monoclinic hafnium dioxide (P2$_1$/c) by r2SCAN (remark: doubtful: it includes the strain energy of another functional's geometry) → total energy relative to the CaF₂-type structure -83.15 meV atom⁻¹
ZrO2 (P42/nmc) by rigid-ion Morse (force field) → total energy relative to the CaF₂-type structure 0.00 meV atom⁻¹